| Formula | Method | Remark | Thermochemical threshold energy at 0 K [eV] |
|---|---|---|---|
| gas-phase dissociative electron attachment e⁻ + LaCl2(NEtMe) → LaCl2 + NEtMe⁻ | PBE0-D3(BJ)//ωB97X-D3(BJ) | not checked against measurements | 3.16 |